First-principles data

compound	system	theory	remark	ΔEB(Ga 2p) with respect to the pristine-film Ga average [eV]
a-InGaZnO4 (low density, 5.24 g/cc)	Ga atom (neighbours O at 1.83, 1.83 and 1.88 Å; H at 1.59 Å; nearest metal Zn at 3.06 Å; 1.59 Å from the defect) at an O vacancy holding two H (charge 0; as two H on metals; the missing O was bonded to 2 Ga and 2 Zn; nearest metals Ga at 1.8 Å, Zn at 2.1 Å, Ga at 2.7 Å, Zn at 2.7 Å and Zn at 3.6 Å)	LAK ΔSCF on r2SCAN geometries	not checked against measurements; a learned potential made the glass; includes a lasting rearrangement of the glass	-0.08